First-principles data

We ran DFT (PBEsol) on RuRhPbO<sub>6</sub> [P312] (at 8 GPa) (remark: doubtful) and found that its lowest optical phonon frequency at Γ (imaginary shown as negative) is -48.70 cm⁻¹.
When Rb<sub>4</sub>Li<sub>2</sub>BiSb [Amm2] (-1.5% [001] uniaxial strain) is calculated with PET-OMat-S (machine-learned potential), the lowest optical phonon frequency at Γ (imaginary shown as negative) is 37.22 cm⁻¹.
We ran DFT (PBEsol) on alpha-Li<sub>2</sub>O (+2.4% [110] uniaxial strain) and found that its lowest optical phonon frequency at Γ (imaginary shown as negative) is 406.3 cm⁻¹, its lattice thermal conductivity at 300 K, averaged over x, y and z is 16.97 W m-1 K-1 and its direction-averaged lattice contribution to the thermal conductivity at 300 K with every element isotopically pure is 17.39 W m-1 K-1.
When NiAs-type IrSb (+1.2% [1-100] uniaxial strain) is calculated with MACE-MPA-0 (machine-learned potential), the lowest optical phonon frequency at Γ (imaginary shown as negative) is 75.61 cm⁻¹.
When Y<sub>2</sub>Cu<sub>2</sub>Te [P-6m2] is calculated with hybrid DFT (HSE06), the lowest optical phonon frequency at Γ (imaginary shown as negative) is 61.06 cm⁻¹.
When B1 PbSe (biaxially strained by +1% in the (110) plane) is calculated with rev-vdW-DF2, the lowest optical phonon frequency at Γ (imaginary shown as negative) is 31.51 cm⁻¹.
When Cu2InGaSe4 [I-4] is calculated with GAM, the lowest optical phonon frequency at Γ (imaginary shown as negative) is 59.53 cm⁻¹.
When Na<sub>2</sub>SrSnCl<sub>6</sub> [R3] is calculated with DFT (PBEsol), the lowest optical phonon frequency at Γ (imaginary shown as negative) is 64.39 cm⁻¹, the average high-frequency dielectric constant is 3.165, the directionally averaged long-wavelength refractive index is 1.779 and the optical anisotropy Δn (n<sub>e</sub> − n<sub>o</sub>) is -0.013.
We ran DFT (r2SCAN) on MgZrZn [P4/nmm] (+3.6% biaxial strain in the (001) plane, other dimensions held) and found that its lowest optical phonon frequency at Γ (imaginary shown as negative) is 73.60 cm⁻¹.
When Ag<sub>2</sub>ZnSiSTe<sub>3</sub> [Cm] (with the lattice vectors of Ag<sub>2</sub>CdSiSTe<sub>3</sub>) is calculated with DFT (r2SCAN), the lowest optical phonon frequency at Γ (imaginary shown as negative) is 37.35 cm⁻¹.
When Au<sub>2</sub>In<sub>2</sub>Sb [P-3m1] (-3% [11-20] uniaxial strain) is calculated with PET-OMAD-S (machine-learned potential), the lowest optical phonon frequency at Γ (imaginary shown as negative) is 51.18 cm⁻¹.
We ran DFT (r2SCAN) on Mn<sub>6</sub>N [P-31m] (biaxially strained by -1.6% in the (0001) plane) and found that its lowest optical phonon frequency at Γ (imaginary shown as negative) is 184.2 cm⁻¹.
When TiMo<sub>3</sub>Si<sub>2</sub>C<sub>6</sub> [P3m1] (-0.75% [0001] uniaxial strain) is calculated with DFT (PBEsol), the lowest optical phonon frequency at Γ (imaginary shown as negative) is 44.75 cm⁻¹.
When CaAuBi [P6<sub>3</sub>mc] (with the lattice vectors of CaAuSb) is calculated with DFT (r2SCAN), the lowest optical phonon frequency at Γ (imaginary shown as negative) is 50.45 cm⁻¹.
When LuVN<sub>2</sub> [P6<sub>3</sub>/mmc] is calculated with hybrid DFT (HSE06), the lowest optical phonon frequency at Γ (imaginary shown as negative) is 80.69 cm⁻¹.
We ran SevenNet-l3i5 (machine-learned potential) on SrZn3In [I4mm] and found that its lowest optical phonon frequency at Γ (imaginary shown as negative) is 10.62 cm⁻¹.